[r2SCAN+rVV10] hydroxylated α-cristobalite SiO2(101) with 4.9 single silanols per nm², reaction O-H* + SiH4 → O-SiH3* + H2 (first ligand exchange), 1.63 nm² cell: Bader charge of the reacting O atom at the transition state = -1.55 e, Bader charge of the reacting Si atom at the transition state = 2.88 e